DFT results

intermetallic ScHfRuNi [F4̄3m, #216], Co(Ru) center, substituted fraction x = 1/8
functional: r2SCAN+rVV10
DOS within ~0.4 eV of EF: 0.646 states/eV per atom

Ta2W2MoRu5 [P2/m], Ni substituting for Ru (next to 2 Mo, 5 Ru, 2 Ta and 4 W), 1 in 15
functional: HSE06
DOS within ~0.4 eV of EF: 0.351 states/eV per atom

Co3Ga2Al [P4/mmm], neutral Al vacancy, 24-atom cell
functional: r²SCAN
DOS within ~0.4 eV of EF: 0.401 states/eV per atom

intermetallic Pd₉Au₂Zn [P4/mmm, #123], neutral Pd(Au) center, 24-atom supercell
functional: PBEsol
DOS within ~0.4 eV of EF: 1.188 states/eV per atom